DFT results

- a-In–Ga–Zn–O with cation ratio In:Ga:Zn = 2:1:2, O atom (of those within 4 Å) whose 1s level changes most at an O vacancy (charge +2): r2SCAN with half a core hole (remark: such values missed their lab check; a learned potential made the glass; some sites include a lasting rearrangement of the glass) 1σ(ΔE_centroid) for O K-edge absorption over 31 sites 0.30 eV, first-moment (centroid) shift ΔE of the O K-edge absorption versus the same atom in the defect-free host, mean for the 3 sites coordinated to 2 In and 1 Ga -0.01 eV, shift of the O K-edge absorption centroid relative to the same atom without the defect, mean over the 5 sites bonded to 2 In, 1 Ga and 1 Zn -0.31 eV, first-moment (centroid) shift ΔE of the O K-edge absorption versus the same atom in the defect-free host, mean for the 3 sites coordinated to 2 In and 2 Zn -0.24 eV, first-moment (centroid) shift ΔE of the O K-edge absorption versus the same atom in the defect-free host, mean for the 3 sites coordinated to 3 In and 1 Zn -0.20 eV, shift of the O K-edge absorption centroid relative to the same atom without the defect, mean over the 4 sites bonded to 1 In, 1 Ga and 1 Zn 0.16 eV
- a-In–Ga–Zn–O with cation ratio In:Ga:Zn = 4:2:3, O atom (of those within 4 Å) whose 1s level changes most at an O vacancy (charge +2): r2SCAN with half a core hole (remark: such values missed their lab check; a learned potential made the glass; some sites aren't minima in HSE06; some sites include a lasting rearrangement of the glass) 1σ(ΔE_centroid) for O K-edge absorption over 24 sites 0.23 eV, shift of the O K-edge absorption centroid relative to the same atom without the defect, mean over the 5 sites bonded to 2 In, 1 Ga and 1 Zn 0.02 eV, per-atom defect-induced shift of the O K-edge centroid, averaged over the 3 O sites coordinated by 3 In -0.09 eV, first-moment (centroid) shift ΔE of the O K-edge absorption versus the same atom in the defect-free host, mean for the 3 sites coordinated to 3 In and 1 Zn -0.18 eV